Computed values

Calculations on GaGe5Pt3 [#44] with r²SCAN yield a ρ of 10.48 g/cm³, an energy above the convex hull of competing phases of 29 meV per atom, an E_coh per atom of 4.72 eV/atom and a DOS at the Fermi level of 0.26 per eV per atom.